With PBEsol, we obtain for the (010) surface of PtInSn in Pmmn (6.8 Å film) a surface energy of 0.91 J/m².